Computed values

According to GAM, B1 C2 Fe3 Sc6 Zn3 (C2/m) has a density of states within about 0.4 eV of the Fermi energy of 0.549 states/eV per atom.